Formula & Space group & Theory & Formation energy referenced to the I4/mmm phases of Y$_{2}$BiO$_{2}$ and Y$_{2}$SbO$_{2}$ [meV/atom] \\
\hline
orthorhombic BiY$_{6}$Sb$_{2}$O$_{6}$ & Fmmm & DFT-r2SCAN & -0.007 \\